With r²SCAN+rVV10, we obtain for the band of the scissor of NH2 bonded to Al (mixed with the scissor of NH2 bonded to Al and Mo; 5 modes per cell) at the reacting site after the step N-H* + MoO2Cl2 → N-MoO2Cl* + HCl on AlN(10-10), with one NH2 on each top Al and one H on each top N (0.9 nm² cell) (remark: the product may have lower forms) a harmonic frequency ω of the band's lowest-frequency mode of 1566 cm^-1, a highest harmonic normal-mode frequency within the band of 1598 cm^-1, an ω_harm for an E-field along the surface normal of 1567 cm^-1 and an ω_harm (E ∥ surface) of 1572 cm^-1.